Compound	Case	Theory	Remark	Isotropic ²⁹Si hyperfine coupling a [MHz]	Axial ²⁹Si hyperfine coupling b (A∥ = a + 2b) [MHz]
Si	defect pair of a Li interstitial and a lattice vacancy (Li_{i}–Va_{Si}), charge +1, spin 1, about Cs symmetry, nucleus: Si with 4 Si at 2.35 to 2.36 Å, 3.66 Å from the atom with the most spin, mean of 2 alike	PBEsol on HSE06 geometries	the isotropic part lacks core polarization	-6.84	-2.06